DFT results

bare monoclinic HfO2(001), C atom (bonded to 3 H and Si; one of 3 alike) of intact adsorbed SiMe3(NMe2), coverage 0.95 per nm² / HSE06 ΔSCF on r2SCAN+rVV10 geometries (remark: its lab check passed, but had no case like this; the surface is metastable, as it has a lower form; a bond of the surface opens) / core-level C 1s binding energy (from the vacuum level of the adsorbate-free surface, calibrated to one measured line) 289.73 eV